Calculated properties

Q: What does r2SCAN meta-GGA give for amorphous silicon germanium aluminum oxide (Ge/(Si+Ge+Al) = 0.24, Al/(Si+Ge+Al) = 0.17) (remark: a learned potential made the glass)?
A: The εs is 4.654.

Q: What does r2SCAN+rVV10 give for amorphous Sn65In20W15 oxide (remark: a learned potential made the glass)?
A: The density is 6.585 g/cm^3, the elastic modulus (E) is 97.109 GPa, the avg. CN of cations is 5.708, the average nearest-neighbor bond length is 2.046 angstrom and the formation energy per atom (E_form) is -1.826 eV/atom.

Task: estimate the r2SCAN+rVV10 result for amorphous hafnium yttrium zirconium aluminum oxide (Y/(Hf+Y+Zr+Al) = 0.29, Zr/(Hf+Y+Zr+Al) = 0.26, Al/(Hf+Y+Zr+Al) = 0.14) (remark: a learned potential made the glass).
Answer: Cahill-Pohl minimum thermal conductivity at 300 K 0.97 W/m-K, Cahill minimum lattice thermal conductivity κ_min at high temperature 1.1 W/m-K, longitudinal sound velocity 5.24 km s⁻¹ and transverse sound speed cT 2.73 km s⁻¹

Task: estimate the r2SCAN+rVV10 result for amorphous tantalum silicon hafnium oxide (Si/(Ta+Si+Hf) = 0.31, Hf/(Ta+Si+Hf) = 0.25) (remark: a learned potential made the glass; this method failed its lab check; its conductivities tend to be low).
Answer: 600 K thermal conductivity by the Allen-Feldman (AF) method 0.742 W/m-K

Q: What does r2SCAN+rVV10 give for amorphous Ge-Te-As-Se (22 at.% Te, 21 at.% As and 16 at.% Se, balance Ge) (remark: a learned potential made the glass)?
A: The density is 5.130 g/cm^3, the elastic modulus (E) is 30.897 GPa, the mean coordination number (MCN) is 3.040, the average nearest-neighbor bond length is 2.549 angstrom and the formation energy per atom (E_form) is 0.021 eV/atom.

Q: What does r2SCAN+rVV10 give for amorphous tantalum niobium hafnium oxide (Nb/(Ta+Nb+Hf) = 0.28, Hf/(Ta+Nb+Hf) = 0.14) (remark: a learned potential made the glass)?
A: The phonon heat capacity Cv(100 K) in the harmonic approximation is 0.140 J/g·K, the phonon heat capacity Cv(150 K) in the harmonic approximation is 0.206 J/g·K, the phonon heat capacity Cv(200 K) in the harmonic approximation is 0.257 J/g·K, the phonon heat capacity Cv(250 K) in the harmonic approximation is 0.296 J/g·K, the phonon heat capacity Cv(300 K) in the harmonic approximation is 0.325 J/g·K and the phonon heat capacity Cv(400 K) in the harmonic approximation is 0.364 J/g·K.

Q: What does r2SCAN+rVV10 give for amorphous Se-Ge-Ga (25 at.% Ge and 12 at.% Ga, balance Se) (remark: a learned potential made the glass; this method failed its lab check; its conductivities tend to be low)?
A: The 100 K thermal conductivity by the Allen-Feldman (AF) method is 0.159 W/m-K, the 150 K thermal conductivity by the Allen-Feldman (AF) method is 0.173 W/m-K, the 200 K thermal conductivity by the Allen-Feldman (AF) method is 0.179 W/m-K, the 250 K thermal conductivity by the Allen-Feldman (AF) method is 0.182 W/m-K, the 400 K thermal conductivity by the Allen-Feldman (AF) method is 0.186 W/m-K and the 500 K thermal conductivity by the Allen-Feldman (AF) method is 0.187 W/m-K.

Task: estimate the r2SCAN+rVV10 result for amorphous Sb-Se-As-Sn (30 at.% Se, 20 at.% As and 15 at.% Sn, balance Sb) (remark: a learned potential made the glass; its conductivities tend to be high).
Answer: Cahill-Pohl minimum thermal conductivity at 300 K 0.31 W/m-K, Cahill minimum lattice thermal conductivity κ_min at high temperature 0.32 W/m-K, longitudinal sound velocity 2.59 km s⁻¹ and transverse sound speed cT 1.40 km s⁻¹

Task: estimate the r2SCAN+rVV10 result for amorphous Te-Si-Ga (29 at.% Si and 8 at.% Ga, balance Te) (remark: a learned potential made the glass).
Answer: average BEC of Ga 2.17 e, average BEC of Si 1.63 e and average BEC of Te -1.03 e

Q: What does r2SCAN+rVV10 give for amorphous Al65Hf35 oxide (remark: a learned potential made the glass)?
A: The phonon heat capacity Cv(500 K) in the harmonic approximation is 0.533 J/g·K and the phonon heat capacity Cv(600 K) in the harmonic approximation is 0.558 J/g·K.

Q: What does r2SCAN+rVV10 give for amorphous Al45Sr33Hf22 oxide (remark: a learned potential made the glass; this method failed its lab check; its conductivities tend to be low)?
A: The κ at 300 K in the Allen-Feldman model is 0.704 W/m-K and the thermal diffusivity at 300 K is 0.326 mm²/s.

Q: What does HSE06 hybrid DFT give for Al at the Ga position in amorphous InGaZnO4 (remark: this method missed its lab check; a learned potential made the glass)?
A: The spread (1σ) across sites of the vertical defect level above Ev for charge +1 to 0 is 0.29 eV.

Task: estimate the HSE06 hybrid DFT result for O vacancy in amorphous La2Hf2O7 (mean over sites) (remark: this method failed its lab check; a learned potential made the glass).
Answer: charge-state transition level (2+/+) referenced to the VBM 3.77 eV, charge-state transition level (2+/+) under the CBM 1.57 eV, charge-state transition level (+/0) referenced to the VBM 4.09 eV, charge-state transition level (+/0) under the CBM 1.24 eV, charge-state transition level (0/-) referenced to the VBM 4.60 eV and charge-state transition level (0/-) under the CBM 0.73 eV

Task: estimate the r2SCAN+rVV10 result for amorphous aluminum tantalum oxide (Ta/(Al+Ta) = 0.4) (remark: a learned potential made the glass).
Answer: phonon heat capacity Cv(100 K) in the harmonic approximation 0.153 J/g·K, phonon heat capacity Cv(150 K) in the harmonic approximation 0.240 J/g·K, phonon heat capacity Cv(200 K) in the harmonic approximation 0.313 J/g·K, phonon heat capacity Cv(250 K) in the harmonic approximation 0.371 J/g·K, phonon heat capacity Cv(300 K) in the harmonic approximation 0.416 J/g·K and phonon heat capacity Cv(400 K) in the harmonic approximation 0.479 J/g·K

Task: estimate the r2SCAN+rVV10 result for amorphous aluminum silicon magnesium oxide (Si/(Al+Si+Mg) = 0.39, Mg/(Al+Si+Mg) = 0.11) (remark: a learned potential made the glass; this method failed its lab check; its conductivities tend to be low).
Answer: κ at 300 K in the Allen-Feldman model 1.16 W/m-K and thermal diffusivity at 300 K 0.533 mm²/s

Task: estimate the r2SCAN+rVV10 result for amorphous Te-Si (37 at.% Si, balance Te) (remark: a learned potential made the glass).
Answer: average BEC of Si 1.50 e and average BEC of Te -0.88 e